1. monoclinic Ca3YBC5 [Pm, No. 6]: r2SCAN V/N 15 Å³ per atom
2. hexagonal Ni3ZnGaSn [P-6m2, No. 187]: r2SCAN V/N 15 Å³ per atom